Calculations on dissociation of adsorbed Si2H6 into 2 adsorbed SiH3 on the Co/Si-terminated CoSi(100) surface with rev-vdW-DF2 (remark: not checked against measurements) yield an energy of reaction with all species adsorbed separately of -0.26 eV.
With rev-vdW-DF2, we obtain for SiCl₂CH₃(ads) → SiClCH₃(ads) + Cl(ads) on the W(110) surface (remark: not checked against measurements) an energy of reaction with all species adsorbed separately of -0.43 eV.
Calculations on the reaction CH3NC(CH3)NCH2* + O* → CH3NC(CH3)NCH* + OH* on Ru(10-15) with optB88-vdW//rev-vdW-DF2 (remark: not checked against measurements) yield an energy of reaction with all species adsorbed separately of 0.41 eV.
Calculations on the etch step (*C)3SiH + OH(g) → (*C)3Si• + H2O(g) (OH• taking H) on 4H-SiC(0001), with one H on each top Si atom (0.98 nm² cell) with HSE06-D3(BJ)//r2SCAN+rVV10 (remark: not checked against measurements; on the hexagonally stacked one of this polytype's two terraces) yield a ΔE (separated reactants → separated products) of -1.29 eV, a ΔE (separated reactants → adsorbed products) of -1.46 eV and an energy required to desorb the volatile reaction product of 0.17 eV.
Calculations on the reaction O-[C4H12NSi]* + Ru(EtCp)2 → O-Ru(EtCp)* + [C4H12NSi]EtCp (Ru(EtCp)2 = bis(ethylcyclopentadienyl)ruthenium) at a full inhibitor layer of bis(dimethylamino)dimethylsilane (bound by SiMe2(NMe2)2 + H* → SiC4H12N* + C2H7N; 0.7 per nm²) on methylated amorphous SiO2 (a model of SiOCH), with 2.8 Si-CH3 and 1.4 OH per nm² (1.45 nm² cell) with r2SCAN+rVV10 (remark: not checked against measurements; one patch of a glass that a learned potential made; the slab may have a lower form) yield an energy change of reaction from isolated reactants to adsorbed products of 2.95 eV and a ΔE_rxn (separated reactants → separated products) of 3.64 eV.
Calculations on the etch step *MoO + *O → MoO2(g) (the Mo is an adatom, and takes O from the terrace) on Mo(110) bearing 3.6 terrace O per nm² (1.12 nm^2 surface supercell) with RPBE//r2SCAN+rVV10 (remark: not checked against measurements; the open-shell product is less sure) yield a ΔE_rxn including desorption of the products of 4.59 eV and an energy of the desorbed gaseous product relative to its adsorbed state of 4.71 eV.
Calculations on the reaction AlH(Cp)* → AlH* + (Cp)* on Al-terminated Al3Ta(110) with RPBE//rev-vdW-DF2 (remark: this method puts whole depositions too far uphill) yield an energy of reaction with all species adsorbed separately of 0.52 eV.
Calculations on the surface reaction CH3CCH_ads → CH2CCH_ads + H_ads on single-crystal Rh(211) with optB88-vdW//rev-vdW-DF2 (remark: not checked against measurements) yield an energy of reaction with all species adsorbed separately of 0.05 eV.
Calculations on the surface reaction CH2CNCH_ads → CH2CNC_ads + H_ads on single-crystal Ir(111) with r2SCAN+rVV10//rev-vdW-DF2 (remark: not checked against measurements) yield an energy of reaction with all species adsorbed separately of -0.08 eV.
Calculations on the reaction SiCH3* + H* → CH4* + Si* on Si-terminated CoSi2(111) with r2SCAN+rVV10//rev-vdW-DF2 (remark: not checked against measurements) yield an energy of reaction with all species adsorbed separately of 0.90 eV.
Calculations on the reaction star-C4* → CCC* + C* on Si-terminated Mo3Si(110) (star-C4: three bare carbon atoms around a fourth) with r2SCAN+rVV10//rev-vdW-DF2 (remark: not checked against measurements; the surface itself rearranges) yield an energy of reaction with all species adsorbed separately of -0.57 eV.
Calculations on the reaction NbCp(CO)4* → Nb(CO)4* + (Cp)* on Si-terminated NbSi2(10-12) with optB88-vdW//rev-vdW-DF2 (remark: this method puts whole depositions too far uphill; the surface itself rearranges) yield an energy of reaction with all species adsorbed separately of -0.58 eV.
With PBE0-D3(BJ) on r2SCAN+rVV10 geometries, we obtain for the reaction Si-H + HCl → Si-Cl + H2 of one molecule with one Si-H bond in hydrogenated amorphous silicon carbonitride (SiCN:H) with 39% H (modelled as Si36N22C28H54) (at one 1.5 Å bond picked as typical, with the attacked Si bonded to 1 H, 1 N and 2 C, and the leaving H to 1 Si) (remark: the same calculation in r2SCAN+rVV10 missed its lab check on reaction energies; the glass is a bond-switching model) an energy change on reaction (starting from the free gas and the empty glass, by-product lost to the gas phase, negative if energetically favoured) of -1.03 eV.
With rev-vdW-DF2 on r2SCAN+rVV10 geometries, we obtain for the reaction Ta-O + NH3 → Ta-NH2 + H-O of one molecule with one Ta-O bond in amorphous Ta2O5 (at one 2.04 Å bond picked for a low transition state, with the attacked Ta bonded to 6 O, and the leaving O to 2 Ta at an angle of 159° to the bond) (remark: the same calculation in r2SCAN+rVV10 missed its lab check on reaction energies; a learned potential made the glass; other bonds change too; the search is unsure in glasses with a metal; the attacked bond doesn't fully break; includes a lasting rearrangement of the glass) a ΔE_r with respect to the isolated gas molecule and the empty glass host (exothermic if < 0) of -0.04 eV.
With ωB97M-V//r2SCAN+rVV10, we obtain for the etch step *OH + *OH → *O + H2O(g) (H2O forming from OH and a neighbouring OH; once the site has reacted with 2 HF) on bare alpha-Al2O3(0001) (1.37 nm^2 surface supercell) (remark: not checked against measurements; the initial surface may have a lower form) a ΔE_rxn including desorption of the products of 2.91 eV and a reaction energy with the products still adsorbed of 1.55 eV.
With RPBE//rev-vdW-DF2, we obtain for the reaction Al(CH3)F* → Al(CH3)* + F* on Al/Ir-terminated IrAl(110) (remark: this method puts whole depositions too far uphill) an energy of reaction with all species adsorbed separately of 0.71 eV.
Calculations on the etch step (*Si)2(*SiH)SiH + Br2(g) → (*Si)2(*SiH)SiBr + HBr(g) (Br2 replacing H) on H-terminated Si(100)-(2×1), one H per dimer atom (1.18 nm^2 surface supercell) with RPBE//r2SCAN+rVV10 (remark: not checked against measurements; other bonds change too) yield a ΔE_rxn (separated reactants → separated products) of -1.65 eV, a ΔE_rxn (separated reactants → adsorbed products, before desorption) of -1.61 eV and an energy of the desorbed gaseous product relative to its adsorbed state of -0.04 eV.
With PBE0-D3(BJ) on r2SCAN+rVV10 geometries, we obtain for the reaction Zr-O + NH3 → Zr-NH2 + H-O of one molecule with one Zr-O bond in amorphous ZrO2 (at one 2.05 Å bond picked as typical, with the attacked Zr bonded to 7 O, and the leaving O to 3 Zr at angles of 98° and 140° to the bond) (remark: the same calculation in r2SCAN+rVV10 missed its lab check on reaction energies; a learned potential made the glass; other bonds change too; the search is unsure in glasses with a metal; the attacked bond doesn't fully break; includes a lasting rearrangement of the glass) a ΔE_r with respect to the isolated gas molecule and the empty glass host (exothermic if < 0) of 1.64 eV.
Calculations on the reaction COH* → OH* + C* on Al-terminated Al3Ti(110) with RPBE//rev-vdW-DF2 (remark: not checked against measurements) yield an energy of reaction with all species adsorbed separately of -1.14 eV.
With ωB97M-V//r2SCAN+rVV10, we obtain for the reaction Cl* + H* → HCl(g) (recombinative desorption) at two bonded surface atoms (Al-Cl and N-H) on otherwise clean AlN(10-10) (1.23 nm² cell) (remark: not checked against measurements) an overall reaction energy, products separated of 3.51 eV.
With rev-vdW-DF2//r2SCAN+rVV10, we obtain for the reaction O-H* + Ru(EtCp)(NC4H4) → O-Ru(EtCp)* + pyrrole (Ru(EtCp)(NC4H4) = (ethylcyclopentadienyl)(pyrrolyl)ruthenium) on non-crystalline TiO2 with 4.1 surface OH groups per square nanometer (simulation cell cross-section 1.46 nm²) (remark: not checked against measurements; one patch of a glass that a learned potential made) an energy change of reaction from isolated reactants to adsorbed products of -1.20 eV, a ΔE_rxn (separated reactants → separated products) of -0.33 eV, an annealed-surface reaction energy, separated reactants to separated products of -0.51 eV and an energy cost of desorbing the volatile by-product of 0.87 eV.
With rev-vdW-DF2, we obtain for the reaction SiIOC(CH3)(CHC(CH3)(O))* → SiOC(CH3)(CHC(CH3)(O))* + I* on Si-terminated MnP-type RhSi(011) (axes b < a < c) (remark: not checked against measurements) an energy of reaction with all species adsorbed separately of 0.49 eV.
Calculations on the reaction ring-C6* → chain-C6* on Ni/Si-terminated NiSi(111) (chain-C6: a chain of bare carbon atoms, ring-C6: a ring of bare carbon atoms) with optB88-vdW//rev-vdW-DF2 (remark: not checked against measurements; the surface itself rearranges) yield an energy of reaction with all species adsorbed separately of 0.70 eV.
Calculations on SiI3 transfer from adsorbed cyclo[C(CH2CH3)(SiI3)CHCHCHCH] to the Si-terminated IrSi(011) surface (axes b < a < c) to leave adsorbed EtCp with r2SCAN+rVV10//rev-vdW-DF2 (remark: not checked against measurements) yield an energy of reaction with all species adsorbed separately of -1.53 eV.
With r2SCAN+rVV10, we obtain for the etch step *Hf + *OH + HI(g) → *Hf-I + H2O(g) (HI turning OH into H2O) on hydroxylated monoclinic HfO2(-111) slab with surface densities of 2.3 terminal OH, 2.3 bridging OH and 2.3 H2O per nm² (1.31 nm^2 surface supercell) (remark: not checked against measurements) a ΔE_rxn (separated reactants → separated products) of -0.51 eV, a ΔE_rxn (separated reactants → adsorbed products, before desorption) of -1.69 eV and an energy of the desorbed gaseous product relative to its adsorbed state of 1.18 eV.
Calculations on the reaction Al(acac)* → Al* + acac* on Al-terminated θ-CuAl2(001) precovered with 10.9 O per nm² (1.46 nm² cell, acac: acetylacetonate) with optB88-vdW//rev-vdW-DF2 (remark: this method puts whole depositions too far uphill; the surface itself rearranges; the layer rearranges into a lower form than its reference; the layer has a lower arrangement that the search missed; may include a further rebuilding of the surface) yield an energy of reaction with all species adsorbed separately of -0.64 eV.
With RPBE//rev-vdW-DF2, we obtain for the reaction PtCl* + H* → Pt* + HCl* on Si-terminated PtSi(011) (axes b < a < c) (remark: this method puts whole depositions too far uphill) an energy of reaction with all species adsorbed separately of 1.90 eV.
Calculations on Mo(NH)Br4* → MoBr4* + NH* on the Mo/N-terminated β-Mo2N(001) surface with r2SCAN+rVV10//rev-vdW-DF2 (remark: this method puts whole depositions too far uphill; may include the slab's own magnetism) yield an energy of reaction with all species adsorbed separately of -0.96 eV.